{"formula": "NbWS4", "sg": "P-6m2", "case": "neutral Nb vacancy, 24-atom cell", "xc": "PBE+D3(BJ)", "avg. 1NN radial relaxation around the defect (+ outward, − inward) [Å]": 0.027, "max. displacement of host atoms [Å]": 0.060}
{"formula": "BaSrHf2O6", "sg": "Cmmm", "case": "neutral O vacancy (site 1 of 2), 30-atom cell", "xc": "DFT (PBE)", "avg. 1NN radial relaxation around the defect (+ outward, − inward) [Å]": 0.007, "max. displacement of host atoms [Å]": 0.203}
{"formula": "ordered Sc₀.₆In₀.₄N", "sg": "#71", "case": "neutral Sc-on-In antisite defect (ScIn), 30-atom supercell", "xc": "DFT (PBEsol)", "avg. 1NN radial relaxation around the defect (+ outward, − inward) [Å]": -0.051, "max. displacement of host atoms [Å]": 0.065}
{"formula": "TiPt2S2Se4", "sg": "P3m1", "case": "neutral Se-on-Pt antisite (next to 3 S and 3 Se), 36-atom cell", "xc": "PBE+D3(BJ)", "avg. 1NN radial relaxation around the defect (+ outward, − inward) [Å]": 0.124, "max. displacement of host atoms [Å]": 0.153}
{"formula": "TiWSi₄", "sg": "#22", "case": "neutral vacant Ti site (VTi), 36-atom supercell", "xc": "DFT (PBEsol)", "avg. 1NN radial relaxation around the defect (+ outward, − inward) [Å]": -0.049, "max. displacement of host atoms [Å]": 0.154}
{"formula": "ordered Ge₀.₅Si₂.₅N₄", "sg": "#6", "case": "neutral vacant Si site (VSi) (site 1 of 5), 28-atom supercell", "xc": "DFT (PBE)", "avg. 1NN radial relaxation around the defect (+ outward, − inward) [Å]": 0.131, "max. displacement of host atoms [Å]": 0.193}
{"formula": "Mg3Li2Au", "sg": "P-3m1", "case": "neutral Mg vacancy (14-fold site), 36-atom cell", "xc": "DFT (PBEsol)", "avg. 1NN radial relaxation around the defect (+ outward, − inward) [Å]": -0.195, "max. displacement of host atoms [Å]": 2.194}
{"formula": "SnMo3S8", "sg": "P-6m2", "case": "neutral S-on-Mo antisite (site 2 of 2), 36-atom cell", "xc": "PBE+D3(BJ)", "avg. 1NN radial relaxation around the defect (+ outward, − inward) [Å]": 0.070, "max. displacement of host atoms [Å]": 0.114}
{"formula": "HfWSn₂Si₄O₁₆", "sg": "#115", "case": "neutral Hf-on-Si antisite defect (HfSi) (site 2 of 3), 24-atom supercell", "xc": "DFT (PBEsol)", "avg. 1NN radial relaxation around the defect (+ outward, − inward) [Å]": 0.229, "max. displacement of host atoms [Å]": 0.671}
{"formula": "PdGa₅", "sg": "#140", "case": "neutral vacant Ga site (VGa) (10-fold site), 48-atom supercell", "xc": "DFT (r2SCAN)", "avg. 1NN radial relaxation around the defect (+ outward, − inward) [Å]": -0.127, "max. displacement of host atoms [Å]": 0.176}
{"formula": "MoWSe4", "sg": "P-6m2", "case": "neutral W vacancy, 24-atom cell", "xc": "PBE+D3(BJ)", "avg. 1NN radial relaxation around the defect (+ outward, − inward) [Å]": -0.036, "max. displacement of host atoms [Å]": 0.054}
{"formula": "VTi₃Si₄", "sg": "#47", "case": "neutral vanadium-on-Si antisite defect (site 1 of 2), 32-atom supercell", "xc": "DFT (PBEsol)", "avg. 1NN radial relaxation around the defect (+ outward, − inward) [Å]": -0.017, "max. displacement of host atoms [Å]": 0.140}
{"formula": "SnSi3C4", "sg": "P-43m", "case": "neutral Si-on-C antisite, 64-atom cell", "xc": "DFT (r2SCAN)", "avg. 1NN radial relaxation around the defect (+ outward, − inward) [Å]": 0.249, "max. displacement of host atoms [Å]": 0.263}
{"formula": "TaNb₂HfC₃", "sg": "#160", "case": "neutral vacant Hf site (VHf), 28-atom supercell", "xc": "DFT (PBE)", "avg. 1NN radial relaxation around the defect (+ outward, − inward) [Å]": 0.013, "max. displacement of host atoms [Å]": 0.114}
{"formula": "FeB-type TiSi", "sg": "#62", "case": "neutral vacant Si site (VSi), 32-atom supercell", "xc": "DFT (r2SCAN)", "avg. 1NN radial relaxation around the defect (+ outward, − inward) [Å]": -0.016, "max. displacement of host atoms [Å]": 0.122}
{"formula": "Ga₂AlAsSb₂", "sg": "#8", "case": "neutral As-on-Sb antisite defect (AsSb) (site 1 of 4), 36-atom supercell", "xc": "DFT (PBE)", "avg. 1NN radial relaxation around the defect (+ outward, − inward) [Å]": -0.127, "max. displacement of host atoms [Å]": 0.154}
{"formula": "Sr₂GaVO₆", "sg": "#225", "case": "neutral Ga-on-vanadium antisite defect (Ga(V)), 40-atom supercell", "xc": "DFT (PBE)", "avg. 1NN radial relaxation around the defect (+ outward, − inward) [Å]": 0.085, "max. displacement of host atoms [Å]": 0.085}
{"formula": "SnSi₅", "sg": "#11", "case": "neutral vacant Si site (VSi) (site 3 of 5), 24-atom supercell", "xc": "DFT (r2SCAN)", "avg. 1NN radial relaxation around the defect (+ outward, − inward) [Å]": -0.535, "max. displacement of host atoms [Å]": 1.925}
{"formula": "Pt₂Si", "sg": "#139", "case": "neutral Si-on-Pt antisite defect (SiPt), 24-atom supercell", "xc": "DFT (PBEsol)", "avg. 1NN radial relaxation around the defect (+ outward, − inward) [Å]": -0.012, "max. displacement of host atoms [Å]": 0.071}
{"formula": "wurtzite AlP", "sg": "P63mc", "case": "neutral Al vacancy, 36-atom cell", "xc": "DFT (PBEsol)", "avg. 1NN radial relaxation around the defect (+ outward, − inward) [Å]": -0.087, "max. displacement of host atoms [Å]": 0.089}
{"formula": "MnO", "sg": "#166", "case": "neutral vacant O site (VO), 28-atom supercell", "xc": "DFT (PBE)", "avg. 1NN radial relaxation around the defect (+ outward, − inward) [Å]": -0.097, "max. displacement of host atoms [Å]": 0.099}
{"formula": "wurtzite BN", "case": "neutral vacant B site (VB), +2.4% biaxial strain in the (0001) plane, 48-atom supercell", "xc": "DFT (PBE)", "avg. 1NN radial relaxation around the defect (+ outward, − inward) [Å]": 0.175, "max. displacement of host atoms [Å]": 0.191}
{"formula": "MoSi₄C₅", "sg": "#156", "case": "neutral Mo-on-Si antisite defect (MoSi) (site 2 of 4), 40-atom supercell", "xc": "DFT (PBEsol)", "avg. 1NN radial relaxation around the defect (+ outward, − inward) [Å]": 0.093, "max. displacement of host atoms [Å]": 0.107}
{"formula": "Mo₃TlTe₃", "sg": "#176", "case": "neutral Te-on-Tl antisite defect (TeTl), 28-atom supercell", "xc": "DFT (PBEsol)", "avg. 1NN radial relaxation around the defect (+ outward, − inward) [Å]": -0.024, "max. displacement of host atoms [Å]": 0.118}
{"formula": "Ta₅Si₃", "sg": "#69", "case": "neutral vacant Ta site (VTa) (4-fold site), 32-atom supercell", "xc": "DFT (LDA)", "avg. 1NN radial relaxation around the defect (+ outward, − inward) [Å]": -0.208, "max. displacement of host atoms [Å]": 0.210}
{"formula": "Ga₂AlPAs₂", "sg": "#156", "case": "neutral As-on-Ga antisite defect (AsGa) (next to 4 As), 24-atom supercell", "xc": "DFT (PBEsol)", "avg. 1NN radial relaxation around the defect (+ outward, − inward) [Å]": 0.130, "max. displacement of host atoms [Å]": 0.195}
{"formula": "sylvanite (AuAgTe₄)", "case": "neutral vacant Te site (VTe) (3-fold site), 24-atom supercell", "xc": "DFT (PBEsol)", "avg. 1NN radial relaxation around the defect (+ outward, − inward) [Å]": 0.119, "max. displacement of host atoms [Å]": 0.265}
{"formula": "NiAl₃", "sg": "#65", "case": "neutral vacant Ni site (VNi), 48-atom supercell", "xc": "DFT (PBEsol)", "avg. 1NN radial relaxation around the defect (+ outward, − inward) [Å]": 0.043, "max. displacement of host atoms [Å]": 0.104}
{"formula": "MoAl₁₂", "sg": "#204", "case": "neutral vacant Al site (VAl), 26-atom supercell", "xc": "DFT (PBE)", "avg. 1NN radial relaxation around the defect (+ outward, − inward) [Å]": -0.025, "max. displacement of host atoms [Å]": 0.246}
{"formula": "CdHgTe2", "sg": "R3m", "case": "neutral Te-on-Cd antisite, 28-atom cell", "xc": "DFT (PBE)", "avg. 1NN radial relaxation around the defect (+ outward, − inward) [Å]": 0.166, "max. displacement of host atoms [Å]": 0.289}
{"formula": "half-Heusler TiPtSn", "case": "neutral vacant Pt site (VPt), 24-atom supercell", "xc": "DFT (r2SCAN)", "avg. 1NN radial relaxation around the defect (+ outward, − inward) [Å]": -0.102, "max. displacement of host atoms [Å]": 0.160}
{"formula": "monoclinic LaTaO₄", "case": "neutral vacant Ta site (VTa), 24-atom supercell", "xc": "DFT (PBEsol)", "avg. 1NN radial relaxation around the defect (+ outward, − inward) [Å]": -0.188, "max. displacement of host atoms [Å]": 1.378}